r²SCAN predicts that Au2Si [Fm-3m] has a bulk modulus B of 133 GPa.

r2SCAN+rVV10+SOC predicts that Ga2Al2BaO7 [P6_3/m] (at 3 GPa) has a conduction-band effective mass of 0.39 m_e.

PBE0 predicts that Ag2CdSiTe4 [Aem2] (remark: doubtful: it includes the strain energy of another functional's geometry) has an energy relative to the ordered I-42m structure of 95.14 meV atom⁻¹.

GAM gives ZnMn8Ta3 [P3m1] (remark: doubtful: it includes the strain energy of another functional's geometry) an E_f of 0.2 eV per atom.

PBEsol predicts that ordered Sn0.5Ge0.5Pb2 [Cm] (at 4 GPa) has a calculated band gap Eg of 0.0 eV.

TPSS predicts that Ni3CaSi2 [P6/mmm] has an average DOS within approximately ±0.2 eV of the Fermi level of 0.623 states/eV per atom.

PBEsol+DMFT predicts that Mn2HfAs2 [I4/mmm] ((110)-plane biaxial strain: -0.5%) has a largest screened d-shell local moment in the paramagnetic phase of 0.418 Bohr magnetons, a maximum instantaneous local moment of a d shell of 1.929 Bohr magnetons and a quasiparticle mass enhancement factor m*/mb of 1.453.

PBEsol gives RuCr8 [I4/mmm] a calculated band gap Eg of 0.0 eV.

r2SCAN+D3(BJ) predicts that C4Cl4S3 [P-1] has a shear modulus (VRH average) of 4.90 GPa, a polycrystalline Young's modulus (Hill) of 12.75 GPa and an isotropic Poisson ratio (VRH) of 0.301.

PET-OMat-S+D3(BJ) (machine-learned potential) gives Mg2Cd5S6Se [R3m] an E_f of -0.9 eV per atom.

WC gives Ga4ZnAs4S [R3m] a calculated band gap Eg of 0.6 eV.

HSE06 gives AgRbC2 [P4/mmm] a volume per atom of 28 Å3/atom.